Computed values

Sc2NiSn in P21/m by r2SCAN -> reflectivity at 450 nm 45 %, reflectivity at 550 nm 47 %, reflectivity at 633 nm 52 %, reflectivity at 650 nm 53 %
CaRh5Sb2 in Immm by r2SCAN -> reflectivity at 450 nm 55 %, reflectivity at 550 nm 61 %, reflectivity at 633 nm 62 %, reflectivity at 650 nm 61 %
Y4ZrIr5 in P4/mmm by r2SCAN -> reflectivity at 450 nm 33 %, reflectivity at 550 nm 49 %, reflectivity at 633 nm 58 %, reflectivity at 650 nm 60 %
Mg2RhIn2 in I4_1/amd by r2SCAN -> reflectivity at 450 nm 59 %, reflectivity at 550 nm 59 %, reflectivity at 633 nm 64 %, reflectivity at 650 nm 64 %
Sc4CPSe2 in P2/m by r2SCAN -> reflectivity at 450 nm 36 %, reflectivity at 550 nm 38 %, reflectivity at 633 nm 36 %, reflectivity at 650 nm 35 %
Ta2MoCo9 in P4/mmm by r2SCAN -> reflectivity at 450 nm 65 %, reflectivity at 550 nm 66 %, reflectivity at 633 nm 65 %, reflectivity at 650 nm 65 %
La2Pd2Si in C2/c by r2SCAN -> reflectivity at 450 nm 44 %, reflectivity at 550 nm 53 %, reflectivity at 633 nm 54 %, reflectivity at 650 nm 54 %
Ca2Cu15Ga2 in R-3m by r2SCAN -> reflectivity at 450 nm 63 %, reflectivity at 550 nm 68 %, reflectivity at 633 nm 72 %, reflectivity at 650 nm 74 %
Y2CuZn in P4/mmm by r2SCAN -> reflectivity at 450 nm 40 %, reflectivity at 550 nm 44 %, reflectivity at 633 nm 48 %, reflectivity at 650 nm 48 %
TaReSi in Ima2 by r2SCAN -> reflectivity at 450 nm 52 %, reflectivity at 550 nm 56 %, reflectivity at 633 nm 53 %, reflectivity at 650 nm 53 %
DyZnGa in P6_3/mmc by r2SCAN -> reflectivity at 450 nm 37 %, reflectivity at 550 nm 44 %, reflectivity at 633 nm 56 %, reflectivity at 650 nm 57 %
ScZr2NiAu2Al3 in Amm2 by r2SCAN -> reflectivity at 450 nm 52 %, reflectivity at 550 nm 51 %, reflectivity at 633 nm 54 %, reflectivity at 650 nm 53 %
RuAl3 in Cmcm by r2SCAN -> reflectivity at 450 nm 45 %, reflectivity at 550 nm 43 %, reflectivity at 633 nm 46 %, reflectivity at 650 nm 47 %
BaPdSi in P2_1/c by r2SCAN -> reflectivity at 450 nm 41 %, reflectivity at 550 nm 43 %, reflectivity at 633 nm 46 %, reflectivity at 650 nm 48 %
Mg2Pd9Te in P4/mmm by r2SCAN -> reflectivity at 450 nm 59 %, reflectivity at 550 nm 63 %, reflectivity at 633 nm 60 %, reflectivity at 650 nm 60 %
Sr2AgIn5 in Cmcm by r2SCAN -> reflectivity at 450 nm 62 %, reflectivity at 550 nm 60 %, reflectivity at 633 nm 62 %, reflectivity at 650 nm 62 %
Y5MgIn6 in Immm by r2SCAN -> reflectivity at 450 nm 57 %, reflectivity at 550 nm 56 %, reflectivity at 633 nm 53 %, reflectivity at 650 nm 53 %
YAuZn2 in Cmcm by r2SCAN -> reflectivity at 450 nm 53 %, reflectivity at 550 nm 48 %, reflectivity at 633 nm 56 %, reflectivity at 650 nm 57 %
Ca2Y2Pd3 in R-3m by r2SCAN -> reflectivity at 450 nm 40 %, reflectivity at 550 nm 60 %, reflectivity at 633 nm 62 %, reflectivity at 650 nm 61 %
Mg3Rh5P2 in P4/mbm by r2SCAN -> reflectivity at 450 nm 45 %, reflectivity at 550 nm 53 %, reflectivity at 633 nm 57 %, reflectivity at 650 nm 57 %
Ba2Cu3AgSb4 in P-4m2 by r²SCAN+rVV10 -> reflectivity at 450 nm 47 %, reflectivity at 550 nm 39 %, reflectivity at 633 nm 34 %, reflectivity at 650 nm 33 %
Ti8CN4 in R-3m by r2SCAN -> reflectivity at 450 nm 52 %, reflectivity at 550 nm 52 %, reflectivity at 633 nm 52 %, reflectivity at 650 nm 53 %
ordered Sc3Ga0.5Al0.5 in P4/mmm by r2SCAN -> reflectivity at 450 nm 40 %, reflectivity at 550 nm 56 %, reflectivity at 633 nm 59 %, reflectivity at 650 nm 58 %
Mg7Pt2Au2 in Imm2 by r2SCAN -> reflectivity at 450 nm 66 %, reflectivity at 550 nm 66 %, reflectivity at 633 nm 73 %, reflectivity at 650 nm 74 %